Simulation summary

optB88-vdW//rev-vdW-DF2 gives adsorbed CH$_2$OH on Ir(211) with preadsorbed CO at 9.1 per nm² (1.09 nm² cell) (remark: the same calculation in rev-vdW-DF2 missed its lab check on clean surfaces; the layer rearranges into a higher form than its reference, and a lower one may exist) a formation energy taking CH$_4$(g), H$_2$O(g) and H$_2$(g) as reference states of 1.25 eV.